## Li2RbSb (space group No. 59)
r2SCAN+rVV10 results
theoretical density: 3.16 g/cm³
energy above the lowest-energy combination of other phases: -21 meV/atom
cohesive energy of the solid: 2.40 eV atom⁻¹

## GaCoMg (space group No. 74)
r²SCAN results
theoretical density: 5.79 g/cm³
energy above the lowest-energy combination of other phases: -18 meV/atom
cohesive energy of the solid: 3.29 eV atom⁻¹
DOS(EF): 0.38 per eV per atom

## Zr5HfN6 (space group No. 193)
GGA-PBEsol results
theoretical density: 8.47 g/cm³
energy above the lowest-energy combination of other phases: 0 meV/atom
DOS(EF): 0.11 per eV per atom

## Ga2Ca5Sb6 (space group No. 55)
r2SCAN+rVV10 results
theoretical density: 4.76 g/cm³
energy above the lowest-energy combination of other phases: -14 meV/atom
cohesive energy of the solid: 3.53 eV atom⁻¹
expt.: density 4.7 g/cm³ (orthorhombic, from X-ray cell)

## W2ZnCuO8 (space group No. 2)
r2SCAN+U results
theoretical density: 7.86 g/cm³
energy above the lowest-energy combination of other phases: 8 meV/atom

## TiNiKS3 (space group No. 11)
r²SCAN results
theoretical density: 3.28 g/cm³
energy above the lowest-energy combination of other phases: -14 meV/atom
cohesive energy of the solid: 4.48 eV atom⁻¹

## SiAs (space group No. 160)
r²SCAN results
theoretical density: 3.58 g/cm³
energy above the lowest-energy combination of other phases: 16 meV/atom
cohesive energy of the solid: 3.88 eV atom⁻¹
expt.: SiAs (C2/m): density 3.76 g/cm³

## YCr2B6 (space group Immm)
GGA-PBEsol results
theoretical density: 5.31 g/cm³
energy above the lowest-energy combination of other phases: 11 meV/atom
DOS(EF): 0.45 per eV per atom

## ZrSe2Cl2 (space group No. 12)
r2SCAN+rVV10 results
theoretical density: 4.28 g/cm³
energy above the lowest-energy combination of other phases: -9 meV/atom
cohesive energy of the solid: 4.39 eV atom⁻¹

## CaMg2Bi2 (space group P-3m1)
r²SCAN results
theoretical density: 5.60 g/cm³
cohesive energy of the solid: 2.72 eV atom⁻¹
expt.: density 5.8 g/cm³ (Al2CaSi2 type, direct density measurement)

## Na2H5B (space group No. 160)
r²SCAN results
theoretical density: 1.20 g/cm³
energy above the lowest-energy combination of other phases: 51 meV/atom
cohesive energy of the solid: 2.81 eV atom⁻¹

## CdAlBiTe (space group R3m)
r2SCAN+rVV10 results
theoretical density: 5.98 g/cm³
energy above the lowest-energy combination of other phases: 12 meV/atom
cohesive energy of the solid: 2.78 eV atom⁻¹

## α-AlNaO2
r²SCAN results
theoretical density: 3.62 g/cm³
energy above the lowest-energy combination of other phases: 29 meV/atom
cohesive energy of the solid: 5.37 eV atom⁻¹
expt.: density 3.61 g/cm³ (α-NaFeO2 type, high-pressure form, synthesised at 110 kbar and 900 C)

## AgTe3 (space group No. 229)
vdW-DF-cx results
theoretical density: 7.35 g/cm³
energy above the lowest-energy combination of other phases: 9 meV/atom
DOS(EF): 0.64 per eV per atom

## Al4Fe8Y (space group No. 139)
r²SCAN results
theoretical density: 5.87 g/cm³
energy above the lowest-energy combination of other phases: 80 meV/atom
cohesive energy of the solid: 4.47 eV atom⁻¹
DOS(EF): 0.60 per eV per atom

## ThGeTe (space group No. 139)
r²SCAN results
theoretical density: 8.72 g/cm³
energy above the lowest-energy combination of other phases: 10 meV/atom
cohesive energy of the solid: 5.16 eV atom⁻¹
DOS(EF): 0.20 per eV per atom
expt.: ThGeTe (tetragonal): density 8.97 g/cm³ (powder, X-ray density)

## IrKP (space group No. 64)
r2SCAN+rVV10 results
theoretical density: 5.89 g/cm³
energy above the lowest-energy combination of other phases: -17 meV/atom
cohesive energy of the solid: 4.63 eV atom⁻¹
DOS(EF): 0.20 per eV per atom

## Co3Fe2Th (space group No. 65)
r²SCAN results
theoretical density: 9.76 g/cm³
energy above the lowest-energy combination of other phases: 150 meV/atom
cohesive energy of the solid: 4.96 eV atom⁻¹
DOS(EF): 0.71 per eV per atom

## Mg2Sn2AsP3 (space group C2)
r2SCAN+rVV10 results
theoretical density: 3.71 g/cm³
energy above the lowest-energy combination of other phases: 2 meV/atom
cohesive energy of the solid: 3.44 eV atom⁻¹

## ScNaCl4 (space group No. 60)
r2SCAN+rVV10 results
theoretical density: 2.36 g/cm³
energy above the lowest-energy combination of other phases: 1 meV/atom
cohesive energy of the solid: 4.14 eV atom⁻¹

## InBiO2 (space group No. 194)
r2SCAN+rVV10 results
theoretical density: 8.90 g/cm³
energy above the lowest-energy combination of other phases: 59 meV/atom
cohesive energy of the solid: 4.14 eV atom⁻¹
DOS(EF): 0.13 per eV per atom

## MnLi2B5O10 (space group No. 14)
r2SCAN+U results
theoretical density: 2.59 g/cm³
energy above the lowest-energy combination of other phases: 57 meV/atom

## HgMgSi2As4 (space group No. 82)
r2SCAN+rVV10 results
theoretical density: 5.15 g/cm³
energy above the lowest-energy combination of other phases: 18 meV/atom
cohesive energy of the solid: 3.28 eV atom⁻¹

## Co2Fe8Ge (space group No. 12)
r²SCAN results
theoretical density: 8.18 g/cm³
energy above the lowest-energy combination of other phases: 35 meV/atom
cohesive energy of the solid: 4.69 eV atom⁻¹
DOS(EF): 0.40 per eV per atom